Computed values

Formula; Case; Functional; Remark; Result
surface step cod* + O* → cyclo[CH₂CH₂CHCHCH₂CHCHCH]* + OH* on Rh(100); cod: 1,5-cyclooctadiene; rev-vdW-DF2; not checked against measurements; reaction energy relative to isolated adsorbed species, without coadsorbate interactions -0.57 eV
the reaction WCl6* → WCl5* + Cl* on Si-terminated tetragonal WSi2(112) precovered with 3.2 N(CH3)2 per nm²; 1.24 nm² cell; harmonic transition-state theory on optB88-vdW//rev-vdW-DF2; "the same calculation in rev-vdW-DF2 missed its lab check on clean surfaces' barriers; it may split as it lands; may be too fast, as any rise to the separated fragments isn't counted"; "lg(k_fwd/s⁻¹) at 200 °C 11.9; lg(k_fwd/s⁻¹) at 300 °C 12.0; lg(k_fwd/s⁻¹) at 400 °C 12.1"